{"compound": "Cl-covered Si(001)-2×1 with rebonded SB steps", "system": "reaction PH3(g) + Cl* → PH2* + HCl(g) (exchange with a surface group; the two bonds swap partners) at a surface Si atom that is rebonded to a step, surface cell area 4.73 nm²", "method": "HSE06-D3(BJ)//r2SCAN+rVV10", "remark": "not checked against measurements", "adsorption energy before reaction (negative if bound) [eV]": -0.38, "overall reaction energy, from separated reactants to separated products [eV]": 0.37, "product-complex energy relative to the separated reactants (products adsorbed, not yet desorbed) [eV]": 0.42}